DFT results

When BiTeBr on BiOBr is calculated with HSE06 with a spin-orbit shift, the calculated lower sheet's gap is 3.008 eV and the calculated upper sheet's gap is 1.226 eV.
We ran r²SCAN+rVV10 with HSE06 band edges on I41md NbP(001) on Fm-3m CsH(100) (remark: this method failed a lab check: a barrier's change between two metals on one substrate) and found that its electron barrier is 2.72 eV and its hole barrier is 0.50 eV.
We ran r²SCAN + SOC on orthorhombic CoNiB (Fmmm) and found that its magnetic anisotropy constant is 0.49 MJ/m³ and its magnetic anisotropy energy is 0.078 meV per magnetic atom.
When Pd8AuBi2 (C2/m) is calculated with r2SCAN, the field gradient Vzz (Au) is -4.66 ×10²¹ V/m², the field gradient's asymmetry (Au) is 0.36, the quadrupole coupling size (Au) is 61.7 MHz and the highest NQR line (Au) is 31.5 MHz.
We ran r2SCAN on monoclinic Ti3Cu2Zn (P2/m) and found that its magnetic moment is 0.5 μB/atom.
When orthorhombic WRuRhIr (Pmmm) is calculated with r2SCAN, the field gradient's asymmetry (W) is 0.99.
We ran r2SCAN on triclinic Mg7Ir2Au2 (P-1) and found that its quadrupole coupling size (Au) is 301 MHz and its highest NQR line (Au) is 154 MHz.
We ran r2SCAN on tetragonal HfTi2Pd4Sb4 (I-42m) and found that its electron polaron mass is 1.8 m_e.
When tetragonal Mn2ZnAl (P4/mmm) is calculated with r²SCAN + SOC, the magnetic anisotropy constant is -0.065 MJ/m³ and the magnetic anisotropy energy is -0.011 meV per magnetic atom.
When tetragonal Sr2PtZn7 (P-4m2) is calculated with r2SCAN, the field gradient Vzz (Pt) is 3.48 ×10²¹ V/m² and the field gradient's asymmetry (Pt) is 0.00.
We ran r²SCAN+U on monoclinic LuTiO3 (Cc) and found that its energy above hull is 21 meV/atom.
We ran HSE06 + SOC on hole transport in tetragonal BaInGeF (P4/nmm) and found that its Seebeck coefficient at 600 K (doping 1e+20 per cm³) is 9 μV/K.
When Pbam Y4C5(010) on P63mc GaN(0001)A is calculated with r²SCAN+rVV10 (remark: this method failed a lab check: work of separation), the work of separation is 2.99 J/m².
When EuMn4Al8 (I4/mmm) is calculated with r²SCAN+U, the Curie Weiss temperature is -363 K.
When trigonal LaRhIrO6 (P-31c) is calculated with r²SCAN + SOC, the orbital moments (spins along c, Ir) is 0.044 μB, the orbital moments (spins along c, O) is 0.017 μB, the orbital moments (spins along [1 −1 0], Ir) is 0.089 μB and the orbital moments (spins along [1 −1 0], O) is 0.017 μB.
We ran r²SCAN with HSE06 band edges on the Al(i) defect in orthorhombic GaAlO3 (Pna21) (in the growth environment that most promotes this defect) (remark: further charges may be stable) and found that its formation energy with Fermi level at valence band top (charge +3) is -6.94 eV.